DFT results

Crystal & Symmetry & System & Functional & Remark & Result \\
\hline
Li4GeO4(221) & Cmcm & top layer half a plane of Li, then Li, 2 O (out of LiO2), Li (out of LiO2), O, Li, GeO, half a plane of Li and GeO, from the bulk band edges & hybrid DFT (HSE06) & - & ionisation energy 5.79 eV \\
TiVO3(10-11) & R-3 & top layer O, then V & r2SCAN+U & - & vertical relaxation of surface oxygen (negative towards the centre of the slab) -0.01 Å \\
Sr2CoZnN & P4/mmm & (001) surface, ending in CoZn over Sr2N & DFT (r2SCAN) & - & electron work function 3.63 eV \\
LaTiSbO6(0001) & P-31c & top layer half a plane of La, then 3 O & DFT (r2SCAN) & - & surface energy σ 1.21 J/m2 \\
monoclinic ZrO2 & P21/c & Ga on Zr's site next to Hf on Zr's site & hybrid DFT (HSE06) & the host may rearrange around Ga_Zr–Hf_Zr(+2); shallow levels aren't counted & maximum stable charge 2 e \\
BaP8 & P-1 & C on P's site, site 2i at 0.1 0.73 0.96 & hybrid DFT (HSE06) & - & ε(+/0) − E_v 0.04 eV; E_c − ε(+/0) 1.40 eV; ε(0/-) − E_v 0.53 eV; E_c − ε(0/-) 0.92 eV \\
Na3Y(CO3)3(010) & Ama2 & top layer O, then O and NaCO, from the bulk band edges & DFT (r2SCAN) & - & ionisation energy 6.42 eV \\
natrotantite (Na2Ta4O11) & - & Mg substituting for Na, at the defect's most favorable μ limit & r2SCAN with HSE06 band edges & further charges may be stable & formation energy with the Fermi level at midgap -0.51 eV \\
GaVO4 & Cmcm & Ga on the vanadium site & r2SCAN with HSE06 band edges & - & ZPL for capture of a valence-band hole (initial charge state -2) 2.47 eV; structural relaxation energy after a defect of charge -2 captures a hole 0.59 eV; ⟨ħω⟩ (h⁺ capture, initial q = -2) 63 meV; lower bound on the Huang–Rhys factor S for hole capture in charge state -2 9.4; classical hole capture barrier (q = -2) 1.49 eV; PL band maximum ħω_max for radiative capture of a VBM hole in charge state -2 1.88 eV \\
MoO3(010) & Pc & top layer O, then half a plane of O and O & r2SCAN+rVV10 & - & tensile surface stress τ averaged over in-plane directions -1.7 N/m \\
Ti3Se4 & C2/m & - & DFT (r2SCAN) & - & minimum Ti–Se interatomic distance 2.53 Å \\
Ti6CN2(100) & P42/mnm & top layer 3 Ti, then CN2 & DFT (r2SCAN) & - & tensile surface stress τ averaged over in-plane directions 4.1 N/m \\
V2O5 & C2/m & vanadium interstitial & r2SCAN+rVV10 with HSE06 band edges & further charges may be stable & number of unpaired electrons per defect of charge +5 0.00; number of unpaired electrons per defect of charge +3 2; number of unpaired electrons per defect of charge +2 3 \\
MgO & - & Ga substituting for Mg complexed with Al substituting for Mg & hybrid DFT (HSE06) & - & pair binding energy (Fermi energy at the valence band edge, > 0 is attractive) -0.41 eV; pair binding energy (Fermi energy at mid-gap, > 0 is attractive) -0.41 eV; pair binding energy (Fermi energy at the conduction band edge, > 0 is attractive) 0.37 eV; pair binding energy (neutral pair from neutral constituents, > 0 is attractive) 1.46 eV \\
NbSe2Cl2 & P-1 & Se vacancy, site 2i at 0.27 0.45 0.15, in the growth that favours it most & r2SCAN+rVV10 with HSE06 band edges & further charges may be stable & charge-state 0 formation energy (E_F at the VB maximum) 0.26 eV \\
Ba2HgS3(101) & Pnma & top layer Ba, then S, S and S & r2SCAN+rVV10 & - & E − E_VBM of occupied surface states 0.22 eV; empty surface state depth below E_C 0.14 eV; tensile surface stress τ averaged over in-plane directions -0.2 N/m \\
LaPdAl2 & Cmcm & (001) surface, ending in Al over LaPd & DFT (r2SCAN) & - & vertical relaxation of surface aluminum (negative towards the centre of the slab) -0.19 Å \\
In3GaO6 & Ia-3 & (332) surface, ending in O (out of In2O2) over half a plane of In2O2, In4O6 (out of In4O8) and O, from the bulk band edges & DFT (r2SCAN) & - & ionisation energy 6.73 eV \\
PbTi2O6(001) & C2/m & top layer O, then Pb, from the bulk band edges & DFT (r2SCAN) & - & ionisation energy 7.33 eV \\
elpasolite Cs2LiLuCl6(111) & - & top layer half a plane of Li, then CsCl3 & r2SCAN+rVV10 & - & surface energy σ 0.29 J/m2 \\
LiSm2OsO6(010) & P21/c & top layer O, then O, from the bulk band edges & hybrid DFT (HSE06) & 4f levels left out & ionisation energy 6.30 eV \\
Ca3Ni & Cmcm & - & r2SCAN+rVV10 & - & minimum Ca–Ni interatomic distance 2.85 Å \\
ordered Cd0.5Zn0.5Se0.5S0.5(10-10) & P3m1 & top layer ZnS, then CdSe, from the bulk band edges & hybrid DFT (HSE06) & - & ionisation energy 6.61 eV \\
Ti(SeO3)2 & P21/c & Ga on Ti's site & r2SCAN with HSE06 band edges & - & PL FWHM (300 K, electron capture, initial charge 0) 0.72 eV \\